According to MS2, Ti2NbFe2Pd in I4/mmm (remark: doubtful: it includes the strain energy of another functional's geometry) has a mixing energy relative to Ti3Fe2Pd and Nb3Fe2Pd in the P4/mmm structure of -6.819 meV/atom.

According to GAM, tetragonal TiNb5Fe4Pd2 in No. 139 (remark: doubtful: the cells may be in different spin or electronic states, so their differences needn't come from the stated change) has a mixing energy relative to Ti3Fe2Pd and Nb3Fe2Pd in the P4/mmm structure of 39.73 meV/atom.